Within r2SCAN+U, CuLiP3O9 (#2) is found to have an occupation n_3d per Cu atom of 9.1, a Cu 3d-band center vs. VBM (occupied states) of -2.80 eV, an occupation n_3p per P atom of 1.1, a P 3p-band center vs. VBM (occupied states) of -5.94 eV, an occupation n_2p per O atom of 5.1 and an O 2p-band center vs. VBM (occupied states) of -3.15 eV. Within DFT (r2SCAN), Ga2Ba2Ge2As (#12) is found to have an occupation n_5p per Ba atom of 5.9, a normalized first moment of the occupied Ba 5p projected density of states about EF of -14.12 eV, an occupation n_4s per Ga atom of 1.3, a normalized first moment of the occupied Ga 4s projected density of states about EF of -6.41 eV, an occupation n_4p per Ga atom of 2.1 and an occupation n_4s per Ge atom of 1.4. Within DFT (r2SCAN), Ac2H4Se (#166) is found to have an occupation n_6d per Ac atom of 1.8, an occupation n_5f per Ac atom of 0.4, an Ac 5f-band center vs. VBM (occupied states) of -1.42 eV, an occupation n_1s per H atom of 1.1, a H 1s-band center vs. VBM (occupied states) of -1.80 eV and an occupation n_4p per Se atom of 4.5. Within DFT (r2SCAN), Pt3PdTh4 (#25) is found to have an occupation n_5d per Pt atom of 8.7 and a normalized first moment of the occupied Pt 5d projected density of states about EF of -4.06 eV. InRuTi2 (#123) was studied in DFT (r2SCAN), where its occupation n_3d per Ti atom equals 2.8, its normalized first moment of the occupied Ti 3d projected density of states about EF equals -2.13 eV, its occupation n_4d per Ru atom equals 7.4, its normalized first moment of the occupied Ru 4d projected density of states about EF equals -3.18 eV, its occupation n_5s per In atom equals 1.1 and its normalized first moment of the occupied In 5s projected density of states about EF equals -6.41 eV. Ga2AgRbCl8 (#147) was studied in r2SCAN+rVV10, where its occupation n_4p per Rb atom equals 6.0, its Rb 4p-band center vs. VBM (occupied states) equals -9.55 eV, its occupation n_4d per Ag atom equals 9.9, its Ag 4d-band center vs. VBM (occupied states) equals -1.40 eV, its occupation n_4s per Ga atom equals 0.9 and its Ga 4s-band center vs. VBM (occupied states) equals -8.59 eV. Within DFT (r2SCAN), SnPd2Te (#14) is found to have an occupation n_5s per Te atom of 1.8, a normalized first moment of the occupied Te 5s projected density of states about EF of -12.02 eV, an occupation n_5p per Te atom of 4.2 and a normalized first moment of the occupied Te 5p projected density of states about EF of -3.83 eV. Ag2Ca2Si (#71) was studied in DFT (r2SCAN), where its occupation n_4d per Ag atom equals 9.8, its normalized first moment of the occupied Ag 4d projected density of states about EF equals -5.57 eV, its occupation n_3p per Si atom equals 4.0 and its normalized first moment of the occupied Si 3p projected density of states about EF equals -2.44 eV. GdLa7O12 (#24) was studied in DFT (r2SCAN), where its occupation n_5d per La atom equals 1.2, its La 5d-band center vs. VBM (occupied states) equals -1.62 eV, its occupation n_4f per La atom equals 0.2, its La 4f-band center vs. VBM (occupied states) equals -0.77 eV, its occupation n_5d per Gd atom equals 1.2 and its Gd 5d-band center vs. VBM (occupied states) equals -1.58 eV. Within DFT (r2SCAN), Co2Fe (#12) is found to have an occupation n_3d per Fe atom of 6.7, a normalized first moment of the occupied Fe 3d projected density of states about EF of -3.24 eV, an occupation n_3d per Co atom of 7.7 and a normalized first moment of the occupied Co 3d projected density of states about EF of -3.10 eV. Within DFT (r2SCAN), AgMg2Nb2O8 (P-1) is found to have an occupation n_4d per Ag atom of 9.3, an Ag 4d-band center vs. VBM (occupied states) of -2.84 eV, an occupation n_4d per Nb atom of 2.5, a Nb 4d-band center vs. VBM (occupied states) of -4.05 eV, an occupation n_2p per O atom of 5.0 and an O 2p-band center vs. VBM (occupied states) of -2.76 eV. Within r2SCAN+rVV10, NpAc2Cs2Se6 (#12) is found to have an occupation n_5f per Np atom of 3.9, a Np 5f-band center vs. VBM (occupied states) of -0.60 eV, an occupation n_4p per Se atom of 4.7 and a Se 4p-band center vs. VBM (occupied states) of -1.34 eV.